DFT results

formula; space group; case; method; remark; result
hydroxylated (101) face of α-cristobalite SiO2 with 4.9 OH nm⁻² present as single silanols; -; "band of the bend of CH bonded to two O (mixed with the O-C stretch of CH bonded to two O; the higher in wavenumber of 2 such; one mode per cell) at the reacting site after the step O-HfCl3* + HCOOH → O-HfCl2(O2CH)* + HCl (earlier: HfCl4 binds at O-H and loses Cl as HCl), 1.6 nm² cell"; r²SCAN+rVV10; "such values missed their lab check in r2SCAN+rVV10; the product may have lower forms"; "harmonic frequency 1309 cm⁻¹; harmonic wavenumber ν̃ of the deuterated analogue (D instead of H) 986 cm⁻¹"
Si(100)-(2×1), with one H on each dimer atom; -; gain peak (mostly the antisymmetric deformation of CH3 bonded to O) in the infrared difference spectrum (after less before, reacting groups only, field normal to the surface, 20 cm-1 line width) of the step Si-H* + Hf(OMe)4 → Si-Hf(OMe)3* + MeOH, 1.2 nm² cell; r²SCAN+rVV10; the product may have lower forms; harmonic frequency 1482 cm⁻¹
bixbyite diindium trioxide; Ia-3, #206; Mg incorporated on the In sublattice (MgIn), charge -1, S6 symmetry, local vibrational mode: the only one, in a phonon gap; PBEsol at r²SCAN's lattice; "its lab check passed, but had no case like this; may lie within the host's longitudinal optical band"; harmonic vibrational frequency 264 cm⁻¹
β-Si3N4(0001) with 6.0 NH2 and 6.0 NH per nm²; -; "band of the antisymmetric Si-N stretch of NH bonded to two Si (mixed with the bend of NH bonded to two Si; 9 modes per cell), 1.5 nm² cell"; PBEsol; such values missed their lab check in r2SCAN+rVV10; ω_harm (intensity-weighted mean) 938 cm⁻¹
gallium mononitride; -; B–Cd complex (BGa–CdGa), charge -1, C1 symmetry, local vibrational mode: the highest of 7, mainly a stretch of N-B; RPBE at r²SCAN's lattice; -; harmonic vibrational frequency 842 cm⁻¹
hydroxylated m-HfO2(-111) surface (OH coverage: 2.3 nm⁻² terminal, 2.3 nm⁻² bridging); -; "band of the skeletal bend at C bonded to two C and N (mixed with the skeletal bend at CH bonded to two C; skeletal bend at Hf bonded to N and six O; the 3rd highest in wavenumber of 3 such; one mode per cell) at the reacting site after the step OH* + aniline → NHPh* + H2O, 1.3 nm² cell"; r²SCAN+rVV10; "such values missed their lab check in r2SCAN+rVV10; the product may have lower forms"; "harmonic frequency 496 cm⁻¹; harmonic wavenumber ν̃ of the deuterated analogue (D instead of H) 449 cm⁻¹"
pristine Ir(111) slab; -; band of the antisymmetric C-H stretch of CH3 bonded to Si (6 modes per cell) at the reacting site before the step Cl* + SiMe3* → SiMe3Cl (earlier: SiMe3Cl dissociates at its bond to Cl), 1.0 nm² cell; rev-vdW-DF2; such values missed their lab check in r2SCAN+rVV10; ω_harm (intensity-weighted mean) 2980 cm⁻¹
pristine Ru(0001) slab; -; band of the symmetric C-H stretch of CH3 bonded to C (2 modes per cell) at the reacting site after the step ZnEt* → Zn* + Et* (earlier: ZnEt2 dissociates at its bond to Et), 1.0 nm² cell; rev-vdW-DF2; "such values missed their lab check in r2SCAN+rVV10; the product may have lower forms"; ω_harm (intensity-weighted mean) 2900 cm⁻¹